Computed values

* regular Hf-O bond near the a-HfO2/a-In2O3 interface, 1.5 Å into the amorphous HfO2 from interface 2, total charge 0, reaction: Hf-O + H2O → Hf-OH + H-O: RPBE (remark: one path at one site in one model; the bonds that change differ from those named; not checked against measurements) activation energy of the forward reaction 0.55 eV, reverse barrier 0.41 eV, reaction energy (negative = exothermic) 0.13 eV
* TiAl [P4/mmm], antisite disorder, long-range order parameter 0.90, where 1 is ordered and 0 random: DFT (PBEsol) typical Al–Al nearest-neighbor distance 2.79 angstrom, typical d_NN(Al→Ti) 2.79 angstrom, typical Ti–Ti nearest-neighbor distance 2.79 angstrom
* the gas-phase dissociative ionization e⁻ + 4-FC6H4NH2 → C6H4F (SMILES Fc1cc[c]cc1) + NH2⁺ + 2 e⁻, parent molecule: 4-fluoroaniline: CCSD(T)//ωB97X-D3(BJ) thermochemical threshold E_th(0 K) 15.52 eV
* gaseous InH3(OH2), name: aquatrihydridoindium: binary-encounter-Bethe (BEB) theory on Hartree-Fock orbitals with an ωB97M-V threshold (remark: not checked against measurements) total electron-impact ionization cross section at 70 eV 7.82 Å², total electron-impact ionization cross section at 100 eV 7.63 Å², total electron-impact ionization cross section at 200 eV 6.24 Å², total electron-impact ionization cross section at 500 eV 3.84 Å², total electron-impact ionization cross section at 1000 eV 2.39 Å²
* the aqueous equilibrium [WO2Cl(OH)2(H2O)]⁻ + Cl⁻ + H⁺ ⇌ [WO2Cl2(OH)(H2O)]⁻ + H2O: r²SCAN-D4/SMD//B3LYP-D4 with 12 explicit outer waters (remark: not checked against measurements, and ωB97M-V/SMD's mean absolute error on binding constants is 1.8 log units) logarithmic equilibrium constant log K at 25 °C -6.7
* H2O on unpassivated Ge(111) (2×2) with adatoms and rest atoms, adsorbed without dissociation, 0.60/nm²: r²SCAN+rVV10 shortest nonbonded distance from O of the adsorbed species to Ge of the substrate surface 2.80 angstrom, largest change in d(O–H) from the free to the adsorbed molecule 0.012 angstrom
* clean Cu(111) surface, C atom (in C6H15InN; bonded to 2 H, C and In) of reacted (3-dimethylaminopropyl)dimethylindium (split into C6H15InN (on Cu) and CH3 (on Cu)), 1.14 nm⁻² coverage: r²SCAN on r²SCAN+rVV10 geometries (remark: other products may be lower) Q_Bader of C (ground state) -0.28 e, Bader atomic charge q(C) in the core-hole final state, hole charge counted -1.12 e, screening electrons gained by the adsorbate with the core hole (Bader count, which overstates charge transfer) 0.72
* amorphous In-Ga-Zn oxide (In:Ga:Zn = 3:1:2), O atom (bonded to 1 In and 3 Zn; 3.10 Å from the defect) at an O vacancy (charge 0; the missing O was bonded to 1 In, 1 Ga and 2 Zn; nearest metals Ga at 1.7 Å, In at 1.9 Å, Zn at 2.4 Å, Zn at 2.9 Å and Zn at 2.9 Å): LAK on r²SCAN geometries (remark: such values missed their lab check; a learned potential made the glass; includes a lasting rearrangement of the glass) ¹⁷O QCC (C_Q) -1.95 MHz
* the aqueous cleavage of the Ga-P bond of Ga(OH)2(H2O)-PH2 (a cluster model of GaP) by water, no further explicit waters, etchant at 1 mol/L, hydrolysis: LC-ωPBE-D3(BJ)/SMD//B3LYP-D4 (remark: this method missed its lab check; in ωB97M-V/SMD it lies below a neighboring minimum, so is no barrier from that side; includes the metal's uptake of water; the metal may hold too few waters) ΔG_TS2 relative to the free reactants (Ga-P breaking, T = 25 °C) 13.3 kJ/mol
* zinc-blende InP, Se replacing P (Se_P), charge state +1, free-carrier scattering neglected, defect concentration 1 × 10²⁰ cm⁻³: r²SCAN + T-matrix and Boltzmann transport (remark: this method missed its lab check on dopants that give free carriers; the defect's scattering is probably a little low) average rate of phonon scattering by defects at 0.5 THz from bond-stiffness changes alone 0.0056 ns⁻¹, average rate of phonon scattering by defects at 1 THz from bond-stiffness changes alone 0.19 ns⁻¹, average rate of phonon scattering by defects at 1.5 THz from bond-stiffness changes alone 4.8 ns⁻¹, average rate of phonon scattering by defects at 2 THz from bond-stiffness changes alone 18 ns⁻¹, average rate of phonon scattering by defects at 3 THz from bond-stiffness changes alone 4.7 ns⁻¹
* α-quartz SiO2(0001) surface with 9.7 geminal OH groups per nm², etch step (*O)SiF3 + H2S(g) → *OH + SiF3(SH)(g) (H2S breaking the last Si-O back bond; once the site has reacted with 1 HF), simulation box with 1.44 nm² in-plane area: transition-state theory on HSE06-D3(BJ)//r²SCAN+rVV10 with a ωB97M-V cluster correction (remark: r2SCAN+rVV10 missed its lab check on barriers) log₁₀[r(1 Torr, 25 °C)/s⁻¹] for reaction from the gas phase (r per free site) -26.9, log₁₀[r(1 Torr, 250 °C)/s⁻¹] for reaction from the gas phase (r per free site) -15.0, log₁₀[r(1 Torr, 600 °C)/s⁻¹] for reaction from the gas phase (r per free site) -8.5, log10 k (k in s⁻¹, reaction from the adsorbed state, 25 °C) -23.3, log10 k (k in s⁻¹, reaction from the adsorbed state, 250 °C) -8.8, log10 k (k in s⁻¹, reaction from the adsorbed state, 600 °C) -1.0
* OsO2Cl⁻(g) → OsOCl⁻(g) + O(g): ωB97M-V//ωB97X-D3(BJ) (remark: not checked against measurements; spin-contaminated) ΔE_diss(0 K) 6.34 eV
* m-ZrO2, F–F complex (F_O–F_i), q = 0, 3-fold coordinated O site, host O–Zr bond lengths 2.05–2.16 Å: r2SCAN meta-GGA (remark: such values missed their lab check) initial-state ΔBE(O 1s) vs. defect-free crystal (single atom at r = 2.5 Å from defect center) 0.19 eV, initial-state ΔBE(O 1s) w.r.t. perfect crystal (one atom at r = 2.8 Å from defect center, 3rd highest value of 3 site types at this r) -0.15 eV, initial-state O 1s core-level shift (ΔBE) from pristine bulk for one atom in the shell 2.8 Å from the defect center, ranked 2nd of the shell's 3 site classes by decreasing value 0.01 eV, initial-state O 1s core-level binding-energy shift relative to the perfect crystal (single atom 2.8 Å from the defect center, highest value among 3 inequivalent sites at that distance) 0.18 eV, initial-state ΔBE(O 1s) vs. defect-free crystal (single atom at r = 2.9 Å from defect center) -0.05 eV, initial-state ΔBE(O 1s) vs. defect-free crystal (single atom at r = 3.1 Å from defect center) -0.11 eV
* electron-induced loss of a singly charged hydrogen cation from gas-phase Zr(O)H2 leaving neutral Zr(O)H and 2 free electrons: B2GP-PLYP-D3(BJ)//ωB97X-D3(BJ) (remark: not checked against measurements) thermochemical threshold E_th(0 K) 16.46 eV
* GaMe3 adsorbed on bare Si(100), with buckled dimers (p(2×2)), coverage 0.85 per nm², reacted: split into GaC2H6 (on Si) and CH3 (on Si), 1 Ga-C bond opened: RPBE-D3//r²SCAN+rVV10 (remark: the same calculation in r2SCAN+rVV10 missed its lab check; other products may be lower) ΔE_ads, reactive, from the gas phase (exothermic < 0) -2.55 eV
* monoclinic HfO2 [P21/c], vanadium (V, which isn't a vacancy) on Hf's site, net spin 2 μB at charge -1 and 3 μB at charge -2: DD-r²SCAN (remark: such barriers missed their lab check, and real ones can be far lower) classical barrier to electron trapping by the defect in charge state -1, from configuration-coordinate curves 0.04 eV, ΔE_b for e⁻ capture (Marcus), initial charge state -1 0.05 eV
* H-adsorbed Ni(100) (θ = 16.7 H/nm², initially adsorbate-free surface), periodic surface cell, 0.96 nm² in area: r²SCAN+rVV10 number of severed backbonds in the slab cell 0.0
* gas-phase reaction Hf(MeCp)2(CH3)2 + B(OH)(OSiH3)2 → Hf(OB(OSiH3)2)(MeCp)2(CH3) + CH4, second reactant: a molecular model of boron's hydroxyl; surface modeled: silica: PBE0-D3(BJ)//ωB97X-D3(BJ) (remark: not checked against measurements) molar reaction enthalpy Δ_rH at T = 298 K -191.2 kJ/mol
* F_Se point defect in suspended monolayer 2H-MoSe2: rev-vdW-DF2 (remark: a lower bound, as the guest's own compounds aren't counted; not checked against measurements) E_f (q = 0, Mo-rich, μ_F from F2 gas) -1.60 eV, E_f (q = 0, Se-rich, μ_F from F2 gas) -0.67 eV
* monoclinic (P21/c) ZrO2 with Ce on 12.5% of the cation sites, with the dopants filling adjacent cation planes in turn, normal to the polar phase's a axis, stress-free, Zr28Ce4O64 cell: r²SCAN+rVV10 (remark: not checked against measurements) calculated band gap (counting any defect levels) 2.4 eV
* cleavage of the RhCl2–O bond in gas-phase RhOCl2: B2GP-PLYP-D3(BJ)//ωB97X-D3(BJ) (remark: not checked against measurements) energy required to break the bond at T = 0 K 4.03 eV
* clean W(110) surface, reaction SiMe2(nOct)(NMe2) → C12H28NSi* + H* (by C-H scission; SiMe2(nOct)(NMe2) = (dimethylamino)dimethyl(octyl)silane), 1.48 nm² of surface per supercell: rev-vdW-DF2//r²SCAN+rVV10 (remark: not checked against measurements) reaction energy before product desorption, relative to the separated reactants, with the surface annealed -2.63 eV
* TiO2 (anatase, 16 f.u.) with Ga on 1 of the Ti sites and 1 Li in interstitial positions, space group C2, fully optimized lattice, most stable atomic arrangement found: r²SCAN+rVV10 (remark: not checked against measurements) calculated band gap 2.5 eV
* added oxygen atom in amorphous Al60Ti40, one cell, most stable site, distances to neighboring Ti atoms 1.96, 1.96, 1.98 and 1.99 Å, without ZPE correction: RPBE on rescaled r²SCAN geometries (remark: not checked against measurements; a learned potential made the glass) ΔE_sol per atom from triplet O2(g) at the lowest-energy site -4.09 eV